Within r2SCAN+SOC, the (100) facet of MoV₈ [I4/mmm] (8.9 Å thick layer) is found to have a work function φ of 3.74 eV.

Within DFT-LDA, Zn₂Ba₂PSbO [P1] is found to have a directional harmonic mean hole mass ⟨1/mh*⟩⁻¹ of 0.235 m_0.

Within DFT-LDA, the (101) facet of SnAg₄Sb [P4/mmm] (13.6 Å thick layer) is found to have a calculated energy band gap of 0.00 eV.

Within HSE06 hybrid DFT, a W atom occupying a Nb lattice site (W_Nb) (site 1 of 3) in ordered Ta₁.₂₅Nb₀.₇₅C [Cm] (11.1% W doping) is found to have a density of electronic states g(E) within roughly 0.4 eV on either side of the Fermi level of 0.229 states/eV per atom.

The (11-20) facet of BiCdCsBr₆ [P312] (14.5 Å thick layer) was studied in MS1, where its calculated energy band gap equals 3.52 eV.

Within SevenNet-l3i5 (machine-learned potential), AuTa₅ [Cmmm] is found to have a Debye temperature (elastic) of 156.6 K.

TcCs₂Br₄I₂ [I4/mmm] was studied in PET-OMAD-S (machine-learned potential), where its lowest ω_opt(Γ) (< 0 if imaginary) equals 34.35 cm^-1.

Within DFT-LDA, the (100) surface of NbPd [C2/m] (18.1 Å film) is found to have a density of electronic states g(E) within roughly 0.2 eV on either side of the Fermi level of 0.879 states/eV per atom.